Calculated properties

| formula | space group | system | functional | result |
|---|---|---|---|---|
| Ti2CS | R3m | - | DFT-PBEsol | product of resistivity and electron mean free path along the c direction 123.7 10⁻¹⁶ Ω m² |
| Co2Ge2STe3 | R3m | on the lattice of Sn2Ge2STe3 | DFT-HSE06 | calculated energy band gap 0.00 eV |